Simulation summary

- a free-standing (111) film of 2 cation layers cut from polar orthorhombic (Pca21) Hf0.5Zr0.5O2, polar axis c, Hf and Zr in alternate planes, with 1 × (F⁻ added on the positive face and O replaced by F on the negative face) per 45 Å² cell: r2SCAN+rVV10 (remark: not checked against measurements) average bond length d_avg of O coordinated to 4 metal atoms at the surface with negative polarization charge 2.19 Å, average Bader charge of O bonded to 4 cations at the negative polar face -1.33 e
- free-standing (110) slab of tetragonal (P42/nmc) ZrO2 with 2 cation layers, Miller indices based on a 3.6 × 3.6 × 5.2 Å unit cell, in-plane lattice constants relaxed with symmetry imposed, areas taken before relaxation, unpassivated: r2SCAN+rVV10 (remark: not checked against measurements; the film left that phase as it relaxed, and what it became depends on the search) average surface M–O_4c bond length 2.38 Å, average Bader charge on surface O atoms bonded to 4 cations -1.38 e